With r²SCAN+rVV10, we obtain for tetragonal indium monotelluride a mass density of 6.25 g/cc, a decomposition energy (negative if stable) of 67 meV/atom, an E_coh of 2.93 eV atom⁻¹ and an electronic density of states at the Fermi level N(E_F) of 0.02 per eV per atom. Experimentally, it has a density of 6.29 g/cm³ (298 K).
With r²SCAN+rVV10, we obtain for the (10-13) surface plane of SnSiTe3 (P-31m) an E_surf of 0.28 J/m2.